Calculated properties

| crystal | case | theory | modulus of the imaginary frequency ω‡ [cm⁻¹] | Hirshfeld charge of the first reactant fragment [e] |
|---|---|---|---|---|
| TS of the ligand exchange SiCl₄(g) + Al(CH₃)₃(g) → SiCl₃CH₃(g) + Al(CH₃)₂Cl(g) | along the singlet reaction coordinate | ωB97X-D3(BJ) | 200 | 0.05 |